Calculated properties

- PtNiCuAl₃ (P3m1), +1.2% uniaxial strain parallel to [11̄00]: DFT (PBEsol) electron-phonon coupling constant λ 0.338, electrons' mean free path at 300 K 15.09 nm